Calculated properties

Ba<sub>3</sub>Si<sub>6</sub>O<sub>12</sub>N<sub>2</sub> in P-3 was studied in r²SCAN with spin-orbit coupling, ΔSCF scaled to measurement, where its Pb²⁺ A-band absorption energy equals 4.30 eV.